With HSE06, we obtain for KSeO2F in P21/m a calculated bandgap energy of 5.2 eV.
With r2SCAN, we obtain for KNaAu2S2 in Amm2 a hole conductivity effective mass (directional harmonic mean) of 0.886 mₑ.
Calculations on Ag2Si in R-3m with HSE06 (remark: without LO-TO splitting) yield a highest-frequency Γ mode without LO–TO splitting of 375 cm^-1.
Calculations on Zr2MoRu in Fm-3m with optB88-vdW yield a DOS near E_F (about ±0.2 eV) of 1.083 states/eV per atom and an average v_F of 4.486 10⁵ m/s.